Simulation summary

rev-vdW-DF2 run on F2 adsorbed on bare Cu(111), coverage 1.14 per nm², reacted: split into 2 × F (on Cu), 1 F-F bond opened finished: shortest F(adsorbate)-Cu(surface) bond length = 2.02 Å